MgSnAsP(110) [I2_12_12_1, no. 24]; r2SCAN+rVV10; surface energy σ: 0.84 J/m²
In2TeO6 [P321]; r2SCAN+rVV10; ρ: 6.83 g/cc; formation energy ΔE_cp relative to the most competing phases: -93 meV per atom; cohesive energy: 4.40 eV atom⁻¹